Simulation summary

PET-OMAD-S (machine-learned potential) run on MgNb2C (space group Cm) finished: shear modulus (Hill average) = 70.28 GPa, Young's modulus (Hill average) = 175.2 GPa, Poisson's ratio (Hill average) = 0.247, longitudinal speed of sound in a polycrystal = 5.939 km/s, transverse speed of sound in a polycrystal = 3.443 km/s, elastic Debye temperature = 455.7 K
rVV10 run on CuV2F12 (space group P-1) finished: shear modulus (Hill average) = 12.90 GPa, Young's modulus (Hill average) = 32.27 GPa, largest spin moment on one atom = 0.729 μB, Poisson's ratio (Hill average) = 0.251
MACE-MPA-0+D3(BJ) (machine-learned potential) run on YSbO3 (space group R3m) finished: shear modulus (Hill average) = 28.07 GPa, Young's modulus (Hill average) = 74.67 GPa, highest zone-centre vibration of the computed cell = 689.8 cm⁻¹, Poisson's ratio (Hill average) = 0.330, longitudinal speed of sound in a polycrystal = 4.798 km/s, transverse speed of sound in a polycrystal = 2.415 km/s
PET-OMat-S (machine-learned potential) run on InGa4P5 (space group I-4m2) finished: shear modulus (Hill average) = 43.61 GPa, Young's modulus (Hill average) = 108.9 GPa, elastic constant C11 = 137.3 GPa, elastic constant C12 = 26.57 GPa, elastic constant C13 = 52.11 GPa, elastic constant C33 = 113.5 GPa